compound & case & theory & remark & result \\
\hline
HF-mediated Si–N bond cleavage in the SiF3-NHSi(NH2)3 cluster model of SiN_x in water & 1 M etchant, 3 more waters treated explicitly, associative channel, distinct from the lowest-lying path found & LC-ωPBE-D3(BJ)/SMD//B3LYP-D4 & this method missed its lab check; ωB97M-V's Si-N barriers are far below those from measured etch rates & Gibbs energy barrier at 25 °C (largest rise from the reactants or any minimum reached first) 56.9 kJ/mol \\
attack of aqueous HF2⁻ that breaks the Si–Si bond of the Si cluster model SiH3-SiH3 & 2 added explicit waters, c(etchant) = 1 mol/L, along the associative path & ωB97M-V/C-PCM//B3LYP-D4 & this method missed its lab check & Gibbs energy barrier at 25 °C (largest rise from the reactants or any minimum reached first) 94.3 kJ/mol; log10 of the Eyring rate per bond in s⁻¹ (25 °C, 1 mol/L of etchant) -3.7 \\
reaction of HF with SiF3–N(CH3)2 (model compound for SiCN) that cleaves the Si–N linkage in aqueous solution & 3 added explicit waters, c(etchant) = 1 mol/L, along the associative path & LC-ωPBE-D3(BJ)/SMD//B3LYP-D4 & this method missed its lab check; rough, as its top isn't a saddle; ωB97M-V's Si-N barriers are far below those from measured etch rates & Gibbs energy barrier at 25 °C (largest rise from the reactants or any minimum reached first) 64.6 kJ/mol; log10 of the Eyring rate per bond in s⁻¹ (25 °C, 1 mol/L of etchant) 1.5 \\
reaction of HF with GeH2(SiH3)–SiH3 (model compound for SiGe) that cleaves the Ge–Si linkage in aqueous solution & explicit solvation by 2 extra waters, 1 molar etchant, direct channel, not via an adduct & LC-ωPBE-D3(BJ)/SMD//B3LYP-D4 & this method missed its lab check; ωB97M-V's barriers for Ge and SiGe are far above those from measured etch rates & Gibbs energy barrier at 25 °C (largest rise from the reactants or any minimum reached first) 199.3 kJ/mol; log10 of the Eyring rate per bond in s⁻¹ (25 °C, 1 mol/L of etchant) -22.1 \\
F⁻-induced Si–C bond scission in Si(CH3)(OH)2–CH3 (low-k SiCOH cluster model) in aqueous solution & explicit solvation +3 H2O, 1 M etchant, an alternative to the best path found, dissociative & DLPNO-CCSD(T)/CBS//B3LYP-D4 plus ωB97M-V/SMD solvation & this method missed its lab check; rough, as a constrained structure stands in for a saddle & Gibbs energy barrier at 25 °C (largest rise from the reactants or any minimum reached first) 213.8 kJ/mol \\
the aqueous cleavage of the Si-Si bond of Si(SiH3)F2-SiH3 (a cluster model of silicon) by HF2⁻ & 1 further explicit water, etchant at 1 mol/L, associative path & LC-ωPBE-D3(BJ)/SMD//B3LYP-D4 & this method missed its lab check; with so few waters the barrier may be far off & Gibbs energy barrier at 25 °C (largest rise from the reactants or any minimum reached first) 77.7 kJ/mol; log10 of the Eyring rate per bond in s⁻¹ (25 °C, 1 mol/L of etchant) -0.8 \\
the aqueous cleavage of the Si-N bond of Si(OH)3-NHSiH3 (a cluster model of silicon nitride) by acid hydrolysis with H3O⁺ & 4 further explicit waters, etchant at 1 mol/L, associative path & LC-ωPBE-D3(BJ)/SMD//B3LYP-D4 & this method missed its lab check; ωB97M-V's Si-N barriers are far below those from measured etch rates & Gibbs energy barrier at 25 °C (largest rise from the reactants or any minimum reached first) 36.1 kJ/mol; log10 of the Eyring rate per bond in s⁻¹ (25 °C, 1 mol/L of etchant) 6.5 \\
SiHF2-SiH3 + HF2⁻ + NH4⁺ (aqueous Si–Si cleavage, Si cluster model) & with 3 extra waters treated explicitly, 1 mol L⁻¹ preassembled etchant, via an associative path other than the lowest path identified & ωB97M-V/SMD//B3LYP-D4 & this method missed its lab check & Gibbs energy barrier at 25 °C (largest rise from the reactants or any minimum reached first) 63.3 kJ/mol \\